First-principles data

Crystal & Case & Theory & Remark & Result \\
\hline
a-SiCN:H with 39 at.% H (modeled as Si36N22C28H54) & reaction Si-H + NH3 → Si-NH2 + H2 of one molecule with one Si-H bond, at one 1.49 Å bond picked as typical, with the attacked Si bonded to 2 H and 2 C, and the leaving H to 1 Si & transition-state theory on r2SCAN+rVV10 & not checked against measurements; the glass is a bond-switching model; may be several orders of magnitude too high; includes a lasting rearrangement of the glass; no tunnelling or back reaction & log10 of the rate per bond in s⁻¹ (in equilibrium with the gas at 1 bar, 25 °C) -24.3 \\
Na2Si2O5 (amorphous) & reaction Na-O + H2O → Na-OH + H-O of one molecule with one Na-O bond, at one 2.23 Å bond picked as typical, with the attacked Na bonded to 5 O, and the leaving O to 1 Si and 3 Na at angles of 97°, 97° and 134° to the bond & transition-state theory on r2SCAN+rVV10 & not checked against measurements; a learned potential made the glass; other bonds change too; may be several orders of magnitude too high; the search is unsure in glasses with a metal; the attacked bond doesn't fully break; no tunnelling or back reaction & log10 of the rate per bond in s⁻¹ (in equilibrium with the gas at 1 bar, 25 °C) -14.6 \\
Hf2Si2O5N2 (amorphous) & reaction Si-N + H2O → Si-OH + H-N of one molecule with one Si-N bond, at one 1.69 Å bond picked for a low transition state, with the attacked Si bonded to 3 O and 1 N, and the leaving N to 1 Si and 3 Hf at angles of 95°, 97° and 138° to the bond & transition-state theory on r2SCAN+rVV10 & not checked against measurements; a learned potential made the glass; other bonds change too; may be several orders of magnitude too high; the search is unsure in glasses with a metal; the attacked bond doesn't fully break; no tunnelling or back reaction & log10 of the rate per bond in s⁻¹ (in equilibrium with the gas at 1 bar, 25 °C) 1.0 \\
Al2O3 (amorphous) & reaction Al-O + CH3OH → Al-OCH3 + H-O of one molecule with one Al-O bond, at one 1.73 Å bond picked for a low transition state, with the attacked Al bonded to 4 O, and the leaving O to 3 Al at angles of 127° and 134° to the bond & transition-state theory on r2SCAN+rVV10 & not checked against measurements; a learned potential made the glass; other bonds change too; the search is unsure in glasses with a metal; the attacked bond doesn't fully break; includes a lasting rearrangement of the glass; no tunnelling or back reaction & log10 of the rate per bond in s⁻¹ (in equilibrium with the gas at 1 bar, 400 °C) -6.0; log10 of the rate per bond in s⁻¹ (in equilibrium with the gas at 1 bar, 900 °C) -2.0 \\
amorphous ZrSiO4 & reaction Si-O + H2O → Si-OH + H-O of one molecule with one Si-O bond, at one 1.67 Å bond picked as typical, with the attacked Si bonded to 4 O, and the leaving O to 1 Si and 2 Zr at angles of 126° and 129° to the bond & transition-state theory on r2SCAN+rVV10 & not checked against measurements; a learned potential made the glass; other bonds change too; the search is unsure in glasses with a metal; the attacked bond doesn't fully break; no tunnelling or back reaction & log10 of the rate per bond in s⁻¹ (in equilibrium with the gas at 1 bar, 400 °C) -3.7; log10 of the rate per bond in s⁻¹ (in equilibrium with the gas at 1 bar, 900 °C) 0.1 \\
B- and P-doped silica glass with B:P:Si = 3:2:14 (simulated as Si28B6P4O75) & reaction P-O + NH3 → P-NH2 + H-O of one molecule with one P-O bond, at one 1.58 Å bond picked as typical, with the attacked P bonded to 4 O, and the leaving O to 1 B and 1 P at an angle of 140° to the bond & transition-state theory on r2SCAN+rVV10 & not checked against measurements; the glass is a bond-switching model; other bonds change too; rough, as the saddle's unstable mode wasn't resolved; no tunnelling or back reaction & log10 of the rate per bond in s⁻¹ (in equilibrium with the gas at 1 bar, 400 °C) -8.9; log10 of the rate per bond in s⁻¹ (in equilibrium with the gas at 1 bar, 900 °C) -3.3 \\
CaMgSi2O6 (amorphous) & reaction Si-O + H2O → Si-OH + H-O of one molecule with one Si-O bond, at one 1.7 Å bond picked for a low transition state, with the attacked Si bonded to 5 O, and the leaving O to 2 Si at an angle of 126° to the bond & transition-state theory on r2SCAN+rVV10 & not checked against measurements; a learned potential made the glass; other bonds change too; the search is unsure in glasses with a metal; no tunnelling or back reaction & log10 of the rate per bond in s⁻¹ (in equilibrium with the gas at 1 bar, 400 °C) 6.2; log10 of the rate per bond in s⁻¹ (in equilibrium with the gas at 1 bar, 900 °C) 5.5 \\
amorphous MgSiO3 & reaction Si-O + H2O → Si-OH + H-O of one molecule with one Si-O bond, at one 1.71 Å bond picked for a low product, with the attacked Si bonded to 4 O, and the leaving O to 2 Si and 1 Mg at angles of 112° and 112° to the bond & transition-state theory on r2SCAN+rVV10 & not checked against measurements; a learned potential made the glass; other bonds change too; the search is unsure in glasses with a metal; counted from a lower form of the glass; no tunnelling or back reaction & log10 of the rate per bond in s⁻¹ (in equilibrium with the gas at 1 bar, 400 °C) -10.1; log10 of the rate per bond in s⁻¹ (in equilibrium with the gas at 1 bar, 900 °C) -3.7 \\
hydrogenated amorphous silicon, with 10% H (modelled as H12Si108) & reaction Si-Si + NH3 → Si-NH2 + H-Si of one molecule with one Si-Si bond, at one 2.33 Å bond picked as typical, with the attacked Si bonded to 4 Si, and the leaving Si to 4 Si at angles of 98°, 99° and 102° to the bond & transition-state theory on r2SCAN+rVV10 & not checked against measurements; a learned potential made the glass; other bonds change too; some cells of the glass have a lower form; no tunnelling or back reaction & log10 of the rate per bond in s⁻¹ (in equilibrium with the gas at 1 bar, 400 °C) -30.3; log10 of the rate per bond in s⁻¹ (in equilibrium with the gas at 1 bar, 900 °C) -15.1 \\
amorphous silicon oxycarbide with 9% C and no H (modelled as Si42C10O64) & reaction Si-O + H2O → Si-OH + H-O of one molecule with one Si-O bond, at one 1.67 Å bond picked for a low transition state, with the attacked Si bonded to 4 O, and the leaving O to 2 Si at an angle of 133° to the bond & transition-state theory on r2SCAN+rVV10 & not checked against measurements; the glass is a bond-switching model; other bonds change too; no tunnelling or back reaction & log10 of the rate per bond in s⁻¹ (in equilibrium with the gas at 1 bar, 400 °C) 6.1; log10 of the rate per bond in s⁻¹ (in equilibrium with the gas at 1 bar, 900 °C) 5.7 \\
silicon-rich hydrogenated amorphous silicon nitride (SiN:H) with 13% H (modelled as Si52N56H16) & reaction Si-N + H2O → Si-OH + H-N of one molecule with one Si-N bond, at one 1.81 Å bond picked for a low product, with the attacked Si bonded to 1 H, 2 N and 1 Si, and the leaving N to 3 Si at angles of 107° and 133° to the bond & transition-state theory on r2SCAN+rVV10 & not checked against measurements; the glass is a bond-switching model; includes a lasting rearrangement of the glass; no tunnelling or back reaction & log10 of the rate per bond in s⁻¹ (in equilibrium with the gas at 1 bar, 400 °C) 0.7; log10 of the rate per bond in s⁻¹ (in equilibrium with the gas at 1 bar, 900 °C) 2.7 \\
amorphous Si44O66 (SiOₓ, x = 1.5) & reaction Si-Si + NH3 → Si-NH2 + H-Si of one molecule with one Si-Si bond, at one 2.34 Å bond picked as typical, with the attacked Si bonded to 2 O and 2 Si, and the leaving Si to 4 Si at angles of 96°, 97° and 104° to the bond & transition-state theory on r2SCAN+rVV10 & not checked against measurements; the glass is a bond-switching model; other bonds change too; may be several orders of magnitude too high; the highest of 2 saddles; no tunnelling or back reaction & log10 of the rate per bond in s⁻¹ (in equilibrium with the gas at 1 bar, 25 °C) -41.2 \\
Ta2O5 (amorphous) & reaction Ta-O + H2O → Ta-OH + H-O of one molecule with one Ta-O bond, at one 1.81 Å bond picked as typical, with the attacked Ta bonded to 5 O, and the leaving O to 2 Ta at an angle of 141° to the bond & transition-state theory on r2SCAN+rVV10 & not checked against measurements; a learned potential made the glass; other bonds change too; the search is unsure in glasses with a metal; the attacked bond doesn't fully break; no tunnelling or back reaction & log10 of the rate per bond in s⁻¹ (in equilibrium with the gas at 1 bar, 400 °C) -2.4; log10 of the rate per bond in s⁻¹ (in equilibrium with the gas at 1 bar, 900 °C) 0.7 \\